According to r2SCAN+rVV10, MgAuInSe2 [Pccm] has a density of 6.49 g/cm³, an energy above competing phases of 270 meV/atom, a cohesive energy of 3.33 eV/atom and a states at Fermi level of 0.12 per eV per atom.